Relaxed structures from a DFT study of a neutral As atom on N's site in clean AlN(000-1)-2×2 with Al adatoms

They can include metastable forms and reference structures, such as a clean host or a free molecule. Learned potentials proposed many of the starting structures, and made any amorphous part.

A slab (Al63AsH18N62), relaxed in r2SCAN+rVV10 with the first 45 atoms held:
144
Lattice="10.7519 0 0 -5.3759 9.3114 0 0 0 27.5" pbc="T T F"
H 3.158 0.852 6
H 8.435 2.309 6
H -0.841 3.047 6
H -2.218 3.955 6
H 3.059 5.413 6
H 4.535 6.151 6
H 3.158 7.059 6
H -2.317 8.517 6
H -0.841 9.255 6
N 3.584 0 6.337
N -1.792 3.104 6.337
N 3.584 6.208 6.337
H 8.96 0 6.707
H 0.896 1.552 6.707
H 6.272 1.552 6.707
H 3.584 3.104 6.707
H 0.896 4.656 6.707
H 6.272 4.656 6.707
H -1.792 6.208 6.707
H -4.48 7.76 6.707
H 0.896 7.76 6.707
Al 3.584 0 8.287
Al 8.96 0 8.287
Al 0.896 1.552 8.287
Al 6.272 1.552 8.287
Al -1.792 3.104 8.287
Al 3.584 3.104 8.287
Al 0.896 4.656 8.287
Al 6.272 4.656 8.287
Al -1.792 6.208 8.287
Al 3.584 6.208 8.287
Al -4.48 7.76 8.287
Al 0.896 7.76 8.287
N 1.792 0 8.875
N 7.168 0 8.875
N -0.896 1.552 8.875
N 4.48 1.552 8.875
N 1.792 3.104 8.875
N 7.168 3.104 8.875
N -0.896 4.656 8.875
N 4.48 4.656 8.875
N -3.584 6.208 8.875
N 1.792 6.208 8.875
N -0.896 7.76 8.875
N 4.48 7.76 8.875
Al 1.796 0.001 10.76
Al 7.167 0.002 10.751
Al -0.897 1.556 10.76
Al 4.478 1.552 10.766
Al 1.793 3.105 10.75
Al 7.17 3.102 10.761
Al -0.895 4.654 10.766
Al 4.475 4.656 10.761
Al -3.581 6.208 10.751
Al 1.795 6.203 10.761
Al -0.899 7.761 10.761
Al 4.478 7.757 10.767
N 3.584 0 11.383
N 8.959 0.005 11.369
N 0.897 1.554 11.372
N 6.27 1.554 11.379
N -1.792 3.104 11.383
N 3.579 3.105 11.385
N 0.9 4.652 11.385
N 6.268 4.654 11.362
N -1.789 6.207 11.379
N 3.581 6.202 11.385
N -4.476 7.762 11.369
N 0.896 7.755 11.362
Al 8.957 0.004 13.248
Al 0.899 1.557 13.249
Al 6.269 4.652 13.234
Al -4.475 7.759 13.248
Al 0.894 7.755 13.234
Al 3.585 0.006 13.267
Al 6.267 1.557 13.264
Al -1.787 3.107 13.267
Al 3.576 3.105 13.27
Al 0.901 4.649 13.27
Al -1.785 6.205 13.264
Al 3.579 6.2 13.271
N 4.481 7.762 13.826
N 1.785 0.012 13.872
N -0.882 1.551 13.872
N 4.473 1.562 13.874
N 1.785 3.092 13.923
N 7.166 3.117 13.868
N 4.492 4.646 13.886
N -0.884 4.655 13.874
N 1.777 6.213 13.886
N 7.163 6.193 13.855
N -0.884 7.765 13.868
N 1.782 9.299 13.855
Al 7.17 3.123 15.75
Al 7.165 6.184 15.733
Al -0.88 7.77 15.75
Al 4.484 7.767 15.687
Al 1.773 9.297 15.733
Al 1.788 0.002 15.753
Al -0.893 1.55 15.753
Al 4.467 1.572 15.755
Al 1.786 3.094 15.828
Al 4.496 4.645 15.775
Al -0.872 4.654 15.755
Al 1.775 6.216 15.775
N 3.577 0.001 16.308
N 6.283 1.558 16.285
N -1.788 3.099 16.308
N -1.792 6.22 16.285
N 3.587 6.213 16.259
N 6.279 7.745 16.279
N 3.568 9.31 16.279
N 3.572 3.124 16.415
N 0.92 4.655 16.415
N 0.88 1.525 16.531
N 6.284 4.654 16.499
N 0.889 7.769 16.498
Al 6.178 1.554 18.131
Al -1.743 6.128 18.131
Al 3.663 6.345 18.081
Al 6.175 7.705 18.132
Al 3.585 9.201 18.132
Al 3.635 0.103 18.164
Al -1.728 3.2 18.164
Al 3.713 3.057 18.317
Al 0.791 4.744 18.317
Al 0.759 1.314 18.463
Al 6.309 4.668 18.483
Al 0.888 7.798 18.483
N 4.521 1.531 18.731
N -0.935 4.681 18.731
N 4.496 7.788 18.695
N 7.21 0.109 18.906
N 9.668 1.512 18.881
N 7.231 2.998 18.907
N 4.426 4.767 18.91
N 1.915 6.217 18.91
N -3.511 6.299 18.906
N -1.019 7.761 18.907
N -3.524 9.129 18.881
Al 8.035 1.545 19.726
Al -2.679 7.731 19.726
As 1.733 3.003 19.931
Al 2.871 4.973 19.911

A slab (Al63AsH18N62), relaxed in r2SCAN+rVV10 with the first 45 atoms held:
144
Lattice="10.7519 0 0 -5.3759 9.3114 0 0 0 27.5" pbc="T T F"
H 3.158 0.852 6
H 8.435 2.309 6
H -0.841 3.047 6
H -2.218 3.955 6
H 3.059 5.413 6
H 4.535 6.151 6
H 3.158 7.059 6
H -2.317 8.517 6
H -0.841 9.255 6
N 3.584 0 6.337
N -1.792 3.104 6.337
N 3.584 6.208 6.337
H 8.96 0 6.707
H 0.896 1.552 6.707
H 6.272 1.552 6.707
H 3.584 3.104 6.707
H 0.896 4.656 6.707
H 6.272 4.656 6.707
H -1.792 6.208 6.707
H -4.48 7.76 6.707
H 0.896 7.76 6.707
Al 3.584 0 8.287
Al 8.96 0 8.287
Al 0.896 1.552 8.287
Al 6.272 1.552 8.287
Al -1.792 3.104 8.287
Al 3.584 3.104 8.287
Al 0.896 4.656 8.287
Al 6.272 4.656 8.287
Al -1.792 6.208 8.287
Al 3.584 6.208 8.287
Al -4.48 7.76 8.287
Al 0.896 7.76 8.287
N 1.792 0 8.875
N 7.168 0 8.875
N -0.896 1.552 8.875
N 4.48 1.552 8.875
N 1.792 3.104 8.875
N 7.168 3.104 8.875
N -0.896 4.656 8.875
N 4.48 4.656 8.875
N -3.584 6.208 8.875
N 1.792 6.208 8.875
N -0.896 7.76 8.875
N 4.48 7.76 8.875
Al 7.169 0.001 10.75
Al 4.479 1.55 10.765
Al 9.853 1.553 10.762
Al 1.792 3.105 10.75
Al 7.171 3.103 10.759
Al -0.897 4.654 10.768
Al 4.478 4.657 10.759
Al -3.583 6.209 10.753
Al 1.795 6.206 10.762
Al -0.898 7.761 10.759
Al 4.479 7.758 10.768
Al -3.582 9.31 10.759
N 8.958 0.002 11.379
N 0.897 1.551 11.367
N 6.274 1.553 11.376
N 3.584 3.106 11.376
N 8.957 3.101 11.382
N 0.899 4.655 11.379
N 6.27 4.653 11.367
N -1.791 6.212 11.379
N 3.584 6.204 11.382
N -4.477 7.762 11.379
N 0.894 7.76 11.367
N -1.793 9.309 11.38
Al 0.901 1.552 13.242
Al 6.269 4.651 13.242
Al 0.893 7.764 13.242
Al 8.958 0.002 13.263
Al 6.275 1.552 13.257
Al 3.582 3.107 13.257
Al 8.958 3.101 13.267
Al 0.899 4.655 13.263
Al -1.793 6.21 13.263
Al 3.583 6.205 13.267
Al -4.477 7.76 13.263
Al -1.794 9.308 13.26
N 4.48 1.552 13.849
N -0.896 4.656 13.846
N 4.48 7.76 13.846
N 1.792 0.012 13.887
N -0.878 1.552 13.87
N 1.793 3.092 13.885
N 7.157 3.109 13.887
N 4.49 4.649 13.887
N 1.783 6.224 13.87
N 7.159 6.192 13.869
N -0.886 7.766 13.887
N 1.782 9.306 13.885
Al 4.48 1.552 15.706
Al -0.896 4.656 15.716
Al 4.48 7.76 15.716
Al 1.782 0.017 15.776
Al -0.873 1.552 15.754
Al 1.783 3.087 15.775
Al 7.158 3.12 15.776
Al 4.499 4.655 15.776
Al 1.78 6.228 15.754
Al 7.156 6.188 15.753
Al -0.877 7.76 15.776
Al 1.782 9.295 15.775
N 3.595 0.02 16.348
N 8.961 0.01 16.296
N 6.249 1.552 16.348
N 3.595 3.084 16.348
N 8.961 3.094 16.296
N 0.904 4.662 16.296
N -1.801 6.211 16.296
N 3.575 6.204 16.296
N -4.472 7.753 16.296
N 0.898 1.552 16.516
N 6.271 4.654 16.515
N 0.895 7.762 16.515
Al 3.607 0.04 18.2
Al 6.226 1.552 18.2
Al 3.607 3.064 18.2
Al -1.708 3.193 18.154
Al 0.777 4.684 18.154
Al -1.757 6.09 18.154
Al 3.619 6.325 18.154
Al 6.153 7.731 18.154
Al 3.668 9.222 18.154
Al 0.901 1.552 18.511
Al 6.269 4.651 18.511
Al 0.893 7.764 18.511
N -0.896 4.656 18.722
N 4.48 7.759 18.722
N 7.289 0.092 18.899
N 9.755 1.552 18.921
N 7.289 3.011 18.899
N 1.811 3.255 18.899
N 4.339 4.715 18.899
N 1.842 6.12 18.921
N -3.533 6.295 18.921
N -1.037 7.7 18.899
N -3.565 9.16 18.899
Al 8.093 1.552 19.748
Al 2.673 4.681 19.748
Al -2.702 7.734 19.748
As 4.48 1.552 19.79

A slab (Al63AsH18N62), relaxed in r2SCAN+rVV10 with the first 45 atoms held:
144
Lattice="10.7519 0 0 -5.3759 9.3114 0 0 0 27.5" pbc="T T F"
H 3.158 0.852 6
H 8.435 2.309 6
H -0.841 3.047 6
H -2.218 3.955 6
H 3.059 5.413 6
H 4.535 6.151 6
H 3.158 7.059 6
H -2.317 8.517 6
H -0.841 9.255 6
N 3.584 0 6.337
N -1.792 3.104 6.337
N 3.584 6.208 6.337
H 8.96 0 6.707
H 0.896 1.552 6.707
H 6.272 1.552 6.707
H 3.584 3.104 6.707
H 0.896 4.656 6.707
H 6.272 4.656 6.707
H -1.792 6.208 6.707
H -4.48 7.76 6.707
H 0.896 7.76 6.707
Al 3.584 0 8.287
Al 8.96 0 8.287
Al 0.896 1.552 8.287
Al 6.272 1.552 8.287
Al -1.792 3.104 8.287
Al 3.584 3.104 8.287
Al 0.896 4.656 8.287
Al 6.272 4.656 8.287
Al -1.792 6.208 8.287
Al 3.584 6.208 8.287
Al -4.48 7.76 8.287
Al 0.896 7.76 8.287
N 1.792 0 8.875
N 7.168 0 8.875
N -0.896 1.552 8.875
N 4.48 1.552 8.875
N 1.792 3.104 8.875
N 7.168 3.104 8.875
N -0.896 4.656 8.875
N 4.48 4.656 8.875
N -3.584 6.208 8.875
N 1.792 6.208 8.875
N -0.896 7.76 8.875
N 4.48 7.76 8.875
Al 1.794 0 10.766
Al 7.165 0.002 10.751
Al -0.897 1.553 10.766
Al 4.483 1.55 10.762
Al 1.792 3.104 10.757
Al 7.167 3.102 10.76
Al -0.899 4.658 10.761
Al 4.479 4.661 10.76
Al -3.581 6.206 10.751
Al 1.797 6.209 10.76
Al -0.897 7.757 10.76
Al 4.477 7.755 10.762
N 0.895 1.551 11.388
N 6.273 1.553 11.387
N 3.591 3.106 11.369
N 8.955 3.108 11.373
N 0.895 4.663 11.369
N 6.271 4.655 11.368
N -1.792 6.209 11.387
N 3.583 6.207 11.391
N 0.895 7.758 11.368
N 6.271 7.754 11.369
N -1.786 9.309 11.373
N 3.58 9.307 11.369
Al 3.605 3.111 13.247
Al 8.943 3.118 13.25
Al 0.892 4.678 13.247
Al 6.272 4.656 13.243
Al 6.268 7.738 13.247
Al 0.896 7.759 13.243
Al -1.771 9.304 13.25
Al 3.567 9.297 13.247
Al 0.896 1.552 13.278
Al 6.265 1.552 13.278
Al -1.789 6.202 13.278
Al 3.587 6.213 13.281
N 9.828 1.552 13.841
N 1.806 3.128 13.84
N -3.57 9.287 13.841
N 4.467 1.552 13.875
N 7.152 3.116 13.888
N -0.889 4.644 13.875
N 4.499 4.663 13.888
N 1.789 6.227 13.888
N 7.165 6.188 13.887
N -0.877 7.752 13.888
N 4.487 7.771 13.875
N 1.776 9.299 13.887
Al 9.613 1.552 15.686
Al 1.914 3.315 15.685
Al -3.463 9.1 15.686
Al 4.451 1.552 15.765
Al 7.107 3.13 15.785
Al -0.882 4.631 15.765
Al 4.533 4.695 15.785
Al 7.176 6.141 15.785
Al 1.8 6.274 15.785
Al -0.843 7.719 15.785
Al 4.494 7.784 15.765
Al 1.731 9.285 15.785
N 6.252 1.552 16.322
N -1.782 6.19 16.322
N 3.594 6.225 16.322
N 8.877 3.117 16.355
N 3.637 3.169 16.355
N 0.926 4.734 16.355
N 6.302 7.681 16.355
N -1.739 9.246 16.355
N 3.501 9.298 16.356
N 6.272 4.656 16.541
N 0.896 7.76 16.542
As 0.896 1.552 16.77
Al 3.599 0.077 18.237
Al 6.135 1.552 18.178
Al 3.599 3.027 18.237
Al -1.733 3.155 18.237
Al 0.822 4.631 18.237
Al -1.724 6.089 18.178
Al 3.652 6.326 18.178
Al 6.198 7.784 18.237
Al 3.643 9.26 18.237
Al 6.272 4.656 18.528
Al 0.896 7.76 18.528
N 4.448 1.552 18.742
N -0.88 4.628 18.742
N 4.496 7.787 18.742
N 7.197 0.114 18.952
N 7.197 2.99 18.952
N 4.367 4.688 18.952
N 1.876 6.126 18.952
N -3.5 6.289 18.953
N -1.009 7.727 18.952
Al 0.896 1.552 19.115
N 9.685 1.552 19.207
N 1.877 3.251 19.208
N -3.499 9.164 19.207
Al 7.958 1.552 19.846
Al 2.741 4.747 19.846
Al -2.635 7.668 19.846

A slab (Al63AsH18N62), relaxed in r2SCAN+rVV10 with the first 45 atoms held:
144
Lattice="10.7519 0 0 -5.3759 9.3114 0 0 0 27.5" pbc="T T F"
H 3.158 0.852 6
H 8.435 2.309 6
H -0.841 3.047 6
H -2.218 3.955 6
H 3.059 5.413 6
H 4.535 6.151 6
H 3.158 7.059 6
H -2.317 8.517 6
H -0.841 9.255 6
N 3.584 0 6.337
N -1.792 3.104 6.337
N 3.584 6.208 6.337
H 8.96 0 6.707
H 0.896 1.552 6.707
H 6.272 1.552 6.707
H 3.584 3.104 6.707
H 0.896 4.656 6.707
H 6.272 4.656 6.707
H -1.792 6.208 6.707
H -4.48 7.76 6.707
H 0.896 7.76 6.707
Al 3.584 0 8.287
Al 8.96 0 8.287
Al 0.896 1.552 8.287
Al 6.272 1.552 8.287
Al -1.792 3.104 8.287
Al 3.584 3.104 8.287
Al 0.896 4.656 8.287
Al 6.272 4.656 8.287
Al -1.792 6.208 8.287
Al 3.584 6.208 8.287
Al -4.48 7.76 8.287
Al 0.896 7.76 8.287
N 1.792 0 8.875
N 7.168 0 8.875
N -0.896 1.552 8.875
N 4.48 1.552 8.875
N 1.792 3.104 8.875
N 7.168 3.104 8.875
N -0.896 4.656 8.875
N 4.48 4.656 8.875
N -3.584 6.208 8.875
N 1.792 6.208 8.875
N -0.896 7.76 8.875
N 4.48 7.76 8.875
Al 9.831 1.544 10.748
Al 4.495 4.672 10.749
Al 1.798 6.229 10.749
Al -3.578 9.286 10.748
Al 7.169 0.002 10.755
Al 4.497 1.537 10.755
Al 1.792 3.103 10.789
Al 7.177 3.103 10.77
Al -0.917 4.663 10.755
Al -3.583 6.209 10.755
Al -0.902 7.767 10.77
Al 4.475 7.751 10.777
N 0.867 1.501 11.314
N 3.638 3.107 11.331
N 0.872 4.704 11.331
N 3.579 0.006 11.397
N 6.289 1.553 11.395
N -1.784 3.102 11.397
N 6.285 4.656 11.385
N -1.8 6.223 11.395
N 3.578 6.197 11.403
N 6.267 7.747 11.395
N 0.889 7.771 11.385
N 3.576 9.301 11.395
Al 0.747 1.293 13.159
Al 3.872 3.109 13.183
Al 0.757 4.908 13.183
Al 3.571 0.022 13.294
Al 6.336 1.543 13.292
Al -1.766 3.103 13.294
Al 6.334 4.668 13.273
Al 3.57 6.184 13.303
Al -1.831 6.258 13.292
Al 6.254 7.7 13.291
Al 0.875 7.819 13.273
Al 3.541 9.266 13.291
N 4.567 1.526 13.889
N 9.797 1.489 13.911
N 7.19 3.117 13.914
N -0.962 4.718 13.889
N 4.581 4.683 13.924
N 7.164 6.198 13.927
N 1.765 6.309 13.924
N 4.468 7.739 13.89
N -0.896 7.785 13.914
N -3.609 9.229 13.911
N 1.785 9.303 13.927
As 1.781 3.085 13.992
Al 1.774 0.025 15.816
Al -0.865 1.549 15.816
Al 4.484 1.576 15.772
Al 7.177 3.125 15.814
Al 4.509 4.649 15.828
Al -0.877 4.672 15.772
Al 1.772 6.23 15.828
Al 7.165 6.201 15.818
Al -0.882 7.778 15.814
Al 4.479 7.758 15.774
Al 1.787 9.305 15.818
Al 1.789 3.098 16.249
N 3.576 0.021 16.366
N 8.959 0.006 16.368
N 6.285 1.563 16.366
N -1.769 3.107 16.366
N -1.789 6.224 16.366
N 3.578 6.197 16.366
N -4.474 7.762 16.368
N 3.649 3.117 16.499
N 0.875 4.718 16.499
N 6.29 4.663 16.576
N 0.894 7.779 16.576
N 0.867 1.502 16.709
Al 3.637 0.1 18.236
Al 6.167 1.548 18.222
Al -1.733 3.2 18.236
Al -1.743 6.115 18.222
Al 3.643 6.31 18.23
Al 6.169 7.769 18.228
Al 3.644 9.227 18.228
Al 3.711 3.004 18.339
Al 0.746 4.716 18.339
Al 6.29 4.666 18.569
Al 0.896 7.78 18.57
Al 0.88 1.524 18.659
N 4.485 7.768 18.791
N 4.508 1.516 18.868
N -0.941 4.662 18.868
N 7.236 0.111 18.981
N 9.723 1.556 19.031
N 7.225 2.997 18.976
N 1.863 3.227 19.009
N 4.377 4.677 19.036
N 1.862 6.128 19.036
N -3.521 6.322 18.981
N -1.017 7.756 18.976
N -3.513 9.198 19.031
Al 8.047 1.557 19.813
Al 2.707 4.688 19.833
Al -2.675 7.748 19.813

A slab (Al63AsH18N62), relaxed in r2SCAN+rVV10 with the first 45 atoms held:
144
Lattice="10.7519 0 0 -5.3759 9.3114 0 0 0 27.5" pbc="T T F"
H 3.158 0.852 6
H 8.435 2.309 6
H -0.841 3.047 6
H -2.218 3.955 6
H 3.059 5.413 6
H 4.535 6.151 6
H 3.158 7.059 6
H -2.317 8.517 6
H -0.841 9.255 6
N 3.584 0 6.337
N -1.792 3.104 6.337
N 3.584 6.208 6.337
H 8.96 0 6.707
H 0.896 1.552 6.707
H 6.272 1.552 6.707
H 3.584 3.104 6.707
H 0.896 4.656 6.707
H 6.272 4.656 6.707
H -1.792 6.208 6.707
H -4.48 7.76 6.707
H 0.896 7.76 6.707
Al 3.584 0 8.287
Al 8.96 0 8.287
Al 0.896 1.552 8.287
Al 6.272 1.552 8.287
Al -1.792 3.104 8.287
Al 3.584 3.104 8.287
Al 0.896 4.656 8.287
Al 6.272 4.656 8.287
Al -1.792 6.208 8.287
Al 3.584 6.208 8.287
Al -4.48 7.76 8.287
Al 0.896 7.76 8.287
N 1.792 0 8.875
N 7.168 0 8.875
N -0.896 1.552 8.875
N 4.48 1.552 8.875
N 1.792 3.104 8.875
N 7.168 3.104 8.875
N -0.896 4.656 8.875
N 4.48 4.656 8.875
N -3.584 6.208 8.875
N 1.792 6.208 8.875
N -0.896 7.76 8.875
N 4.48 7.76 8.875
Al 1.774 3.114 10.741
Al -3.601 9.301 10.75
Al 1.81 9.301 10.741
Al -0.891 1.554 10.768
Al 4.479 1.55 10.81
Al 7.188 3.115 10.75
Al -0.897 4.654 10.769
Al 4.48 4.679 10.75
Al 1.791 6.213 10.768
Al 7.165 6.203 10.759
Al -0.896 7.74 10.75
Al 4.479 7.758 10.769
N 6.326 1.553 11.336
N 3.558 3.151 11.336
N -1.819 9.264 11.34
N 8.975 0.002 11.393
N 0.903 1.551 11.381
N -1.778 3.102 11.397
N 6.267 4.648 11.381
N 0.89 4.67 11.393
N -1.8 6.197 11.393
N 3.575 6.219 11.397
N 6.266 7.747 11.393
N 0.891 7.765 11.381
Al 6.553 1.552 13.194
Al 3.443 3.347 13.194
Al -1.932 9.068 13.198
Al 0.919 1.552 13.268
Al -1.732 3.113 13.292
Al 6.26 4.635 13.268
Al 0.858 4.703 13.288
Al -1.814 6.151 13.288
Al 3.562 6.264 13.291
Al 6.234 7.712 13.288
Al 0.884 7.78 13.268
Al 3.644 9.302 13.288
N -0.858 1.552 13.916
N 7.251 3.147 13.909
N 1.712 3.154 13.908
N -0.896 4.656 13.903
N 4.476 4.75 13.909
N 1.773 6.24 13.916
N 7.149 6.175 13.915
N -0.9 7.664 13.91
N 4.48 7.76 13.903
N -3.664 9.261 13.91
N 1.876 9.267 13.908
As 4.48 1.552 14.025
Al -0.866 1.552 15.815
Al 1.785 3.108 15.807
Al 7.175 3.107 15.808
Al -0.896 4.656 15.779
Al 4.479 4.663 15.808
Al 1.777 6.233 15.815
Al 7.153 6.182 15.814
Al -0.896 7.751 15.808
Al 4.48 7.76 15.779
Al -3.591 9.307 15.808
Al 1.799 9.308 15.807
Al 4.48 1.552 16.313
N 8.973 0.005 16.375
N -1.779 3.098 16.375
N 0.894 4.669 16.375
N -1.803 6.199 16.375
N 3.573 6.216 16.375
N 6.27 7.745 16.376
N 6.382 1.552 16.465
N 3.529 3.199 16.465
N -1.847 9.216 16.464
N 0.915 1.552 16.576
N 6.263 4.639 16.576
N 0.887 7.776 16.576
Al -1.731 3.197 18.232
Al 0.785 4.662 18.232
Al -1.743 6.107 18.233
Al 3.634 6.307 18.232
Al 6.16 7.752 18.233
Al 3.645 9.218 18.232
Al 3.594 0.018 18.287
Al 6.251 1.552 18.287
Al 3.594 3.085 18.287
N 4.48 1.552 18.529
Al 0.902 1.552 18.583
Al 6.269 4.65 18.583
Al 0.893 7.765 18.583
N -0.896 4.655 18.809
N 4.48 7.759 18.809
N 9.75 1.552 18.991
N 1.844 6.116 18.991
N -3.531 6.298 18.991
N 7.248 0.106 19.056
N 7.248 2.998 19.056
N 1.843 3.226 19.056
N 4.348 4.672 19.056
N -1.028 7.743 19.056
N -3.533 9.189 19.056
Al 8.12 1.552 19.861
Al 2.66 4.704 19.861
Al -2.716 7.711 19.861
